Calculated properties

one Mn adatom at the A step of Ag(111), the step with a square microfacet by r2SCAN+rVV10 (remark: the adatom is metastable, as it's lower once it enters or rearranges the surface) => closest Ag contact distance at the base of the step 2.69 angstrom, Bader charge at the step's foot 0.66 e, absolute value of the Hirshfeld magnetic moment at the step's foot 4.81 μB